Computed values

- Ac-Pt-In compound AcPt2In4 [Pnma]: PBEsol, from the Fermi surface mean plasma frequency 3.95 eV
- Zr4Pd2O [Fd-3m]: Meep, on r²SCAN wire-grid extinction ratio at 365 nm 32.5 dB, wire-grid transmittance at 365 nm 65 %